Computed values

orthorhombic Zn3Rb2SiP4 (#21); LAK; heat of formation: -0.5 eV/atom
cubic ZnNaP (#198); HSEsol; heat of formation: -0.4 eV/atom
tetragonal potassium tetrafluorozincate (#121); r2SCAN+U; heat of formation: -2.7 eV/atom
monoclinic NaGeVSiO6 (#5); r2SCAN+U; heat of formation: -2.5 eV/atom
monoclinic Y2Lu3Tl5O10 (#12); HSE06+D3; heat of formation: -2.5 eV/atom
A15 IrCr3, no spin; GGA-PBE; heat of formation: -0.1 eV/atom
tetragonal Ca2RbH5 (#140); r²SCAN; heat of formation: -0.5 eV/atom
hexagonal AuRbI2 (#180); GGA-PBE; heat of formation: -0.7 eV/atom
Mo4CrB14 (R-3m); GGA-PBE; heat of formation: -0.3 eV/atom
monoclinic VK3O3S (#11); GGA-PBE; heat of formation: -1.9 eV/atom
NbO2 (Immm); r2SCAN+D4; heat of formation: -2.8 eV/atom; vs observed: Nb2O4 (I41/a): formation enthalpy = -387.8 kcal/mol, or -2.803 eV/atom (298 K)
rhombohedral CuBiF6 (#166); r²SCAN; heat of formation: -2.0 eV/atom